First-principles data

compound	space group	system	method	remark	result	lab value
TaW2Mo3	P4/mmm	titanium dopant on a tantalum site, 1 in every 4 substituted	DFT-PBEsol	doubtful	substitution energy -0.17 eV	-
NaLi3Ti4Ir4Sn4	P-43m	-	DFT-r2SCAN	-	formation energy -0.69 eV/atom	-
V3Ru	Fm-3m	-	DFT-r2SCAN	-	lattice constant a 5.945 Å; density 8.025 g/cm³; mean distance to the nearest neighbour 2.574 Å; shortest distance between two atoms 2.574 Å	-
Cs2KRbAs6	Fmm2	-	DFT-PBEsol	doubtful: the gap is so narrow that the bands may be inverted	mean electron effective mass 0.50 m_e	-
Hf2TiTaN	P4/mmm	neutral Hf-on-Ta antisite, 30-atom cell	DFT-PBEsol	-	density of states within about 0.4 eV of the Fermi level 0.771 states/eV per atom	-
Zr4GeSi	P4/mcc	neutral hydrogen interstitial defect, calculated in a cell of 24 atoms	r²SCAN+SOC	-	density of states within about 0.4 eV of the Fermi level 0.456 states/eV per atom	-
Te	P212121	-	DFT-HSE06	-	theoretical widest gap near the Fermi level 1.337 eV; theoretical gap between filled and empty levels 1.337 eV	Te (trigonal): band gap 0.32 eV (low (cryogenic) temperature)
Ni2Si3	P63/mmc	-	OFR2	-	density of states within about 0.4 eV of the Fermi level 0.277 states/eV per atom	-
Hf2Zr2Pt3Au	I4mm	-	DFT-r2SCAN	-	density 14.42 g/cm³; mean distance to the nearest neighbour 2.756 Å; lattice constant a 4.975 Å; lattice constant c 12.30 Å; mean distance from Au to its 14 nearest neighbours 3.104 Å; mean distance from Pt to its 14 nearest neighbours 3.099 Å	-
Sc4InAl3N8	R3m	magnesium dopant on a scandium site (site 2 of 4), doped with 25% magnesium	DFT-HSE06	-	theoretical widest gap near the Fermi level 2.052 eV; theoretical gap between filled and empty levels 0.000 eV	-
Cs2KI3	-	(11-20) film, about 10 Å thick ({110} on the underlying cubic axes), with Tl for the outermost Cs	HSEsol	-	ionization energy 6.12 eV	-
HfNbTi3C5	I4mm	-	HSE12s	-	theoretical band gap 0.00 eV	-
Y2NbVSe8	I-4	-	DFT (LDA)	doubtful: the cell and its end members may not have kept one structure	energy of mixing from YVSe4 and YNbSe4 in the I41/a structure 3.930 meV/atom	-
Sc6AgTe2	P-62m	(10-10) surface, 13.5 Å film	r²SCAN+rVV10	-	work function 3.61 eV	-
(100) Nb3B4 surface	Immm	film thickness 4.7 Å	DFT-HSE06	doubtful: it includes the strain energy of another functional's geometry	surface energy 3.54 J/m2	-
Ti5ReMo2	Pmm2	-	BLYP	doubtful: it includes the strain energy of another functional's geometry	energy of mixing from Ti5Mo3 and Ti5Re3 in the Pmm2 structure -0.919 meV/atom	-
(111) Y2Ni6B surface	Fm-3m	film thickness 8.9 Å	DFT-HSE06	-	work function 3.59 eV	-
ScFeIn5	Pmmm	Ru substituting for Fe, 1 in 4	PBEsol+DMFT	-	largest lasting moment of a d shell in the paramagnet 1.485 μB; largest instantaneous moment of a d shell 2.135 μB	-
LaCoPbGeSi	Imm2	-	DFT-r2SCAN	-	density 8.148 g/cm³; mean distance to the nearest neighbour 2.497 Å; mean distance from Ge to its 2 nearest neighbours 2.373 Å; mean distance from Pb to its 2 nearest neighbours 2.564 Å	-
Ba2AgZn3Sn4	P-4m2	neutral Sn vacancy (site 2 of 3), 30-atom cell, from the pure elements	SevenNet-0 (machine-learned potential)	-	formation energy 0.75 eV	-
Sr2Zn4GaSn3	P-4m2	neutral vacancy on the strontium sublattice, calculated in a cell of 30 atoms	DFT-HSE06	-	density of states within about 0.4 eV of the Fermi level 0.257 states/eV per atom	-
Li4BaBiSb	P2/m	-	DFT (LDA)	doubtful: it includes the strain energy of another functional's geometry	formation energy -0.81 eV/atom	-
Ni4Au2Si7	-	thin film exposing the (001) face, around 8 angstroms thick, outermost nickel swapped out for platinum	DFT-r2SCAN	-	work function 5.13 eV	-
(10-10) LaScNi2Ga2 surface	P-3m1	film thickness 11.0 Å	DFT-r2SCAN	-	theoretical band gap 0.00 eV	-